Compound  Space group  System  Theory  Average nearest-neighbor outward relaxation at the defect site [Å]  Maximum change in position of a host atom [Å]
MgNbRuAl  F-43m  neutral Al-on-Nb antisite, 32-atom cell  r2SCAN meta-GGA  -0.016  0.083
HfNi2B2  I4/mmm  neutral B-on-Ni antisite, 25-atom cell  r2SCAN meta-GGA  -0.058  0.064
zinc oxide ZnO  No. 61  neutral zinc vacancy, calculated in a cell of 32 atoms  r2SCAN meta-GGA  0.240  0.458
ordered In0.6Al0.4N  No. 166  neutral indium vacancy (site 1 of 2), calculated in a cell of 40 atoms  r2SCAN meta-GGA  0.100  0.121
Sc6Zn5Si  Cmmm  neutral Sc vacancy (8-fold site), 36-atom cell  r2SCAN meta-GGA  -0.230  0.384
Ti3ZrC2S2  No. 156  neutral sulfur vacancy (next to 6 Ti), calculated in a cell of 32 atoms  r2SCAN meta-GGA  0.034  0.046
ordered CdS0.2Te0.8  No. 8  neutral tellurium vacancy (site 4 of 4), calculated in a cell of 30 atoms  r2SCAN meta-GGA  -0.437  0.917
Sc4SbTe4  No. 12  neutral tellurium vacancy (5-fold site), calculated in a cell of 27 atoms  r2SCAN meta-GGA  0.057  0.081
Zr3NbCo8  Cm  neutral Zr vacancy (next to 12 Co and 4 Zr), 36-atom cell  r2SCAN meta-GGA  -0.058  0.549
Sc3RuPt2  P4/mmm  neutral Ru-on-Pt antisite, 24-atom cell  r2SCAN meta-GGA  -0.016  0.036
TiRh2Sn intermetallic  No. 139  neutral tin vacancy, calculated in a cell of 32 atoms  r2SCAN meta-GGA  -0.096  0.217
ScZr12Al3  P4/mmm  neutral Zr vacancy (site 5 of 5), 32-atom cell  r2SCAN meta-GGA  -0.013  0.057
BaGa2Ge2  Cmcm  neutral Ga vacancy, 30-atom cell  r2SCAN meta-GGA  -0.055  0.116
TeOSe  No. 11  neutral oxygen vacancy, calculated in a cell of 24 atoms  r2SCAN+D3(BJ)  -0.148  0.217
Ir5Sc2B2Si  No. 127  neutral boron vacancy, calculated in a cell of 40 atoms  r2SCAN meta-GGA  0.032  0.096
Y8CGe3Te4  R-3m  neutral Te vacancy (site 2 of 2), 32-atom cell  r2SCAN meta-GGA  0.018  0.038
barium gold aluminum silicide Ba2Au2Al6Si3  No. 107  neutral aluminum vacancy (4-fold site), calculated in a cell of 26 atoms  r2SCAN meta-GGA  0.074  0.094
magnesium rhodium palladium boride MgRh2PdB  No. 123  neutral antisite boron on the palladium sublattice, calculated in a cell of 30 atoms  r2SCAN meta-GGA  -1.122  1.197
ZrIBr2  No. 63  neutral iodine vacancy, calculated in a cell of 32 atoms  r2SCAN+D3(BJ)  0.276  0.293
MgZrPtPd intermetallic  No. 216  neutral antisite platinum on the zirconium sublattice, calculated in a cell of 32 atoms  r2SCAN meta-GGA  0.029  0.115
SnGe4S2Se3  No. 160  neutral germanium vacancy (site 1 of 4), calculated in a cell of 40 atoms  DFT (PBEsol)  0.039  0.366
lead tin sulfide Pb3SnS4  No. 2  neutral antisite lead on the tin sublattice, calculated in a cell of 32 atoms  HSE06 hybrid DFT  0.043  0.045
calcium tin oxide CaSn2O5  No. 63  neutral tin vacancy, calculated in a cell of 48 atoms  HSE06 hybrid DFT  -0.085  1.449
ScAgGa  P31m  neutral Sc-on-Ga antisite, 27-atom cell  r2SCAN meta-GGA  0.171  0.447